Simulation summary

An In atom (bonded to 5 O and 2 H; to 6 O without the defect; 2.04 Å from the defect) at an O vacancy holding two H (charge 0; as two H on metals; the missing O was bonded to 2 In and 2 Ga; nearest metals In at 1.9 Å, Ga at 2.1 Å, In at 2.1 Å, Ga at 2.9 Å and Ga at 3.4 Å) in a-In-Ga-O (cation ratio In:Ga = 2:1) was studied in LAK on r²SCAN geometries (remark: such values missed their lab check, which had only other elements; a learned potential made the glass; includes a lasting rearrangement of the glass), where its quadrupole coupling C_Q of ¹¹⁵In equals 189 MHz.
Within LAK on r²SCAN geometries, an In atom (bonded to 4 O at 2.03 to 2.10 Å) in amorphous oxide with a metal composition of In:Ga:Zn = 5:1:6 (defect-free, quenched sample 5) (remark: such values missed their lab check, which had only other elements; a learned potential made the glass) is found to have a quadrupole coupling C_Q of ¹¹⁵In of -178 MHz.
An In atom (bonded to 5 O; 3.34 Å from the defect) at an O vacancy holding one H (charge +1; as H on metal; the missing O was bonded to 3 In; nearest metals In at 1.7 Å, In at 2.0 Å, In at 3.3 Å, Zn at 3.5 Å and In at 3.6 Å) in amorphous In-Zn oxide (In:Zn = 2:1) was studied in LAK on r²SCAN geometries (remark: such values missed their lab check, which had only other elements; a learned potential made the glass; includes a lasting rearrangement of the glass), where its quadrupole coupling C_Q of ¹¹⁵In equals -213 MHz.
Within LAK on r²SCAN geometries, an In atom (bonded to 6 O at 2.07 to 2.53 Å) in a-In-Ga-O (cation ratio In:Ga = 3:1) (defect-free, quenched sample 6) (remark: such values missed their lab check, which had only other elements; a learned potential made the glass; the sign means little, as η is near 1) is found to have a quadrupole coupling C_Q of ¹¹⁵In of -173 MHz.